When TcRu3 [P63/mmc] is calculated with DFT (r2SCAN), the net magnetic moment μ is 0.00 μB/atom.
We ran DFT (r2SCAN) on Cu₂HgS₃SeSn [No. 8] and found that its density is 5.83 g cm⁻³, its energy above the convex hull of competing phases is 26 meV per atom, its cohesive energy per atom is 3.23 eV atom⁻¹ and its density of states at the Fermi energy is 0.00 per eV per atom.
We ran DFT (r2SCAN) on CaRhGe3 [I4mm] and found that its formation energy per atom is -0.56 eV atom⁻¹.
When intermetallic Ca₃Cu₄ [No. 71] is calculated with DFT (r2SCAN), the density is 4.07 g cm⁻³, the energy above the convex hull of competing phases is 23 meV per atom, the cohesive energy per atom is 3.20 eV atom⁻¹ and the density of states at the Fermi energy is 0.46 per eV per atom.